r2SCAN+rVV10 predicts that P-3m1 MgBr2(0001) on F-43m ZnSe(110) has a W_sep of 0.158 J m⁻², a shortest nearest-neighbour distance across the interface of 3.51 angstrom and a potential step due to the interface dipole of -0.0811 eV.